{"compound": "Ga2AlN3", "space_group": "I-4m2, no. 119", "system": "neutral missing aluminum atom, 30-atom simulation cell, with respect to the elemental phases", "method": "SevenNet-0+D3(BJ) (machine-learned potential)", "E_form [eV]": 9.8}